Simulation summary

Within DFT (PBE), In2N5Sc2Y (Imm2) (ε_[100] = -0.5%, uniaxial) is found to have a cell volume per atom of 13 A^3/atom.

W3MoCrN5 (P3m1) (+1% uniaxial strain along [0001]) was studied in DFT (PBEsol), where its cell volume per atom equals 10 A^3/atom.

PdPtS2 (Pmmm) (Pmmm-ordered, unlike-pair fraction 67%) was studied in DFT (PBE), where its cell volume per atom equals 19 A^3/atom.

Within DFT (PBE), Ga2AlSb3 (I-4m2) is found to have a cell volume per atom of 30 A^3/atom.